First-principles data

1. rhombohedral Mg2Cu3Zn (space group R-3m, rhombohedral), neutral zinc vacancy, 24-site supercell, all Δμ = 0 relative to the elemental phases: LDA (remark: doubtful: it includes the strain energy of another functional's geometry) formation energy 2.15 eV
2. α-LiSiNO, neutral nitrogen vacancy, 32-site supercell, all Δμ = 0 relative to the elemental phases: PW91 (remark: doubtful: it includes the strain energy of another functional's geometry) formation energy 5.46 eV
3. β-digallium triselenide (space group Cc, monoclinic), neutral hydrogen in an interstitial position, selenium-rich, 30 atoms/cell: PET-OMAD-S (machine-learned potential) formation energy 0.25 eV
4. orthorhombic SnGe2SiO8 (space group Cmmm, orthorhombic), neutral oxygen vacancy (next to 2 Ge and 1 Sn), 24-site supercell, all Δμ = 0 relative to the elemental phases: PBEsol formation energy 3.98 eV
5. WS2, neutral S vacancy in a sheet, 36-atom cell, S-rich: PBEsol (remark: doubtful: it includes the strain energy of another functional's geometry) formation energy 3.23 eV
6. tetragonal YSc2InN4 (space group I-4m2, tetragonal), neutral scandium-on-indium antisite defect, 32-site supercell, all Δμ = 0 relative to the elemental phases: PBE formation energy -4.48 eV
7. Ga2Al2GeO8 (space group C2/m), neutral Ga-on-Al antisite, 26-atom cell, from the pure elements: MACE-MPA-0 (machine-learned potential) formation energy 3.00 eV
8. rhombohedral TaWMoN3 (space group R3, rhombohedral), neutral carbon in an interstitial position, 24-site supercell, all Δμ = 0 relative to the elemental phases: PBE formation energy 3.72 eV